DFT results

Calculations on an In atom (bonded to 5 O at 2.04 to 2.60 Å) in a-In-Ga-O (cation ratio In:Ga = 1:5) (melt-quench model no. 3, without defects) with DFT-r2SCAN (remark: such values missed their lab check, which had only other elements; a learned potential made the glass; the sign means little, as η is near 1) yield a C_Q(¹¹⁵In) of -206 MHz and an EFG asymmetry parameter η of 0.99.